## zero-bias MIM junction of FE ZrO$_2$(001) (Pca2_1) with Mo(110) on both sides, 8 cation planes thick, bcc Mo strained to fit the film, abrupt single-domain model, polarization counted from cubic fluorite, with 1 O removed for each outermost cation at its top interface
r2SCAN+rVV10 results
remark: not checked against measurements; such voltages were far off in lab checks, mostly with the wrong sign
built-in voltage V$_{bi}$ (top minus bottom electron barrier, D = 0): -0.59 V